Calculated properties

Within DFT-PBEsol, a (11-20) slab of Sc2InAlN4 [R-3m, rhombohedral] (6.3 Å thick film) is found to have an E_vac − E_CBM of 3.49 eV.
Within rev-vdW-DF2, a (010) film of ordered TiSi0.5Ge0.5 (≈7-Å-thick layer with the outermost Ge substituted by Pt, indices in the ordered crystal's lattice basis) (remark: doubtful) is found to have a density of states within about 0.2 eV of the Fermi energy of 0.925 states/eV per atom.
A (110) film of aluminium arsenide (approximately 12 Å thick) was studied in DFT-r2SCAN, where its cell parameter a equals 4.014 Å, its b lattice parameter equals 5.676 Å, its mean NN distance equals 2.437 Å and its height difference Δz between the highest and lowest atoms equals 10.47 Å.
Within HSE06@PBE, a sheet of lithium tetrachlorogallate [C2/m, monoclinic] (2 monolayers) is found to have an IP of 8.73 eV.